DFT results

## MgZn2O3 (space group P31m), neutral Zn vacancy (site 2 of 2), 36-atom cell, μ_i = μ_i(pure element)
revPBE results
remark: doubtful: it includes the strain energy of another functional's geometry
E_f: 5.62 eV